| Formula | Space group | Functional | Bulk modulus [GPa] |
|---|---|---|---|
| HfSn2S2Se4 | P3m1, no. 156 | rVV10 | 35 |
| ScPdAs | Pnma, no. 62 | PET-OMat-S (machine-learned potential) | 119 |